DFT results

When an O atom (bonded to 3 In and 1 Ga; 2.53 Å from the defect) at an O vacancy holding one H (charge -1; as H on metal; the missing O was bonded to 2 Ga and 1 Zn; nearest metals Zn at 1.4 Å, Ga at 1.4 Å, Ga at 2.0 Å, Zn at 3.4 Å and Zn at 3.7 Å) in melt-quenched amorphous InGaZnO₄ (quench rate 3 K/ps) is calculated with DFT-r2SCAN (remark: not checked against measurements; a learned potential made the glass; it may ionize in a larger cell; metals trap two of the electrons, and in HSE06 such forms are almost never as stable as charge +1; without the cell's charged background, about 0.2 eV higher per unit of positive charge; with the core hole its sign may differ), the initial-state O 1s binding-energy shift (relative to its element's mean in the defect-free film) is 0.21 eV and the initial-state O 1s binding-energy shift (relative to the same atom without the defect) is -0.07 eV.